Ba3Ca4O7 (Immm, orthorhombic), on the lattice of Ba3Sr4O7
functional: HSE06
computed smallest direct gap: 3.902 eV